Computed values

According to harmonic transition-state theory on RPBE//rev-vdW-DF2, the transformation of surface-bound MoO(NH)Cl$_2$ into surface-bound MoO(HCl)NCl on the Mo/N-terminated (001) facet of β-phase Mo$_2$N has a log10 of the forward rate constant in s⁻¹ (200 °C) of -7.3, a log10 of the forward rate constant in s⁻¹ (300 °C) of -3.5 and a log10 of the forward rate constant in s⁻¹ (400 °C) of -0.9.
According to harmonic transition-state theory on rev-vdW-DF2, the reaction AlCpCl* → Al(Cp)* + Cl* on Al-terminated θ-CuAl2(001) (remark: this method missed its lab check on barriers) has a log10 of the forward rate constant in s⁻¹ (200 °C) of 5.9, a log10 of the forward rate constant in s⁻¹ (300 °C) of 6.7, a log10 of the forward rate constant in s⁻¹ (400 °C) of 7.3 and a log10 of the backward rate constant in s⁻¹ (300 °C, per site at unit coverages) of 7.7.
According to harmonic transition-state theory on optB88-vdW//rev-vdW-DF2, the splitting of surface-bound BOC(CH$_3$)(CHC(CH$_3$)(O)) into surface-bound acac and one B adatom on the (0001) face of Co (acac: acetylacetonate) (remark: the same calculation in rev-vdW-DF2 missed its lab check on barriers; only an estimate, as no saddle converged) has a log10 of the forward rate constant in s⁻¹ (200 °C) of -6.4, a log10 of the forward rate constant in s⁻¹ (300 °C) of -3.1, a log10 of the forward rate constant in s⁻¹ (400 °C) of -0.7 and a log10 of the backward rate constant in s⁻¹ (300 °C, per site at unit coverages) of 3.9.
According to harmonic transition-state theory on r2SCAN+rVV10//rev-vdW-DF2, the reaction CH3CHC* → CH2CHC* + H* on Mo(110) (remark: the same calculation in rev-vdW-DF2 missed its lab check on barriers) has a log10 of the forward rate constant in s⁻¹ (200 °C) of 10.5, a log10 of the forward rate constant in s⁻¹ (300 °C) of 10.9, a log10 of the forward rate constant in s⁻¹ (400 °C) of 11.2 and a log10 of the backward rate constant in s⁻¹ (300 °C, per site at unit coverages) of 5.2.
At the harmonic transition-state theory on optB88-vdW//rev-vdW-DF2 level, the elementary step Al(CH$_3$)$_3$F* + * → Al(CH$_3$)$_2$F* + CH$_3$* on Rh(111) (remark: the same calculation in rev-vdW-DF2 missed its lab check on barriers; a bond is so stretched that an adsorbate may be little more than its pieces; a pose with a barely broken bond is lower; the path may not begin at the reactant's pose; DFT didn't follow the whole path) shows a log10 of the forward rate constant in s⁻¹ (200 °C) of 9.6, a log10 of the forward rate constant in s⁻¹ (300 °C) of 9.9 and a log10 of the forward rate constant in s⁻¹ (400 °C) of 10.1.
According to harmonic transition-state theory on r2SCAN+rVV10//rev-vdW-DF2, the loss of one F atom from adsorbed Al(CH$_3$)$_2$ClF to the Al/Rh-terminated RhAl(110) surface, leaving Al(CH$_3$)$_2$Cl* and F* (remark: the same calculation in rev-vdW-DF2 missed its lab check on barriers; only an estimate, as no saddle converged) has a log10 of the forward rate constant in s⁻¹ (200 °C) of 2.1, a log10 of the forward rate constant in s⁻¹ (300 °C) of 3.8, a log10 of the forward rate constant in s⁻¹ (400 °C) of 5.0 and a log10 of the backward rate constant in s⁻¹ (300 °C, per site at unit coverages) of 7.7.
At the harmonic transition-state theory on rev-vdW-DF2 level, Ni(CO)$_3$* → Ni(CO)$_2$* + CO* on Ni-terminated δ-Ni$_2$Si(100) (b < a < c) (remark: this method missed its lab check on barriers) shows a log10 of the forward rate constant in s⁻¹ (200 °C) of 9.1, a log10 of the forward rate constant in s⁻¹ (300 °C) of 9.8, a log10 of the forward rate constant in s⁻¹ (400 °C) of 10.3 and a log10 of the backward rate constant in s⁻¹ (300 °C, per site at unit coverages) of 7.7.
According to harmonic transition-state theory on RPBE//rev-vdW-DF2, the loss of one H atom from adsorbed CHOH to the Al/Co-terminated CoAl(110) surface, leaving HCO* and H* has a log10 of the forward rate constant in s⁻¹ (200 °C) of 10.0, a log10 of the forward rate constant in s⁻¹ (300 °C) of 10.7, a log10 of the forward rate constant in s⁻¹ (400 °C) of 11.2 and a log10 of the backward rate constant in s⁻¹ (300 °C, per site at unit coverages) of 1.1.